Calculated properties

Within r2SCAN, the (0 0 1) facet of Ba2CuF6 (Cmce, No. 64) (terminated by a half-occupied layer of F over F) is found to have a calculated surface band gap of 1.65 eV. sarcopside-type nickel orthophosphate was studied in r2SCAN+U, where its formation enthalpy equals -2.00 eV per atom.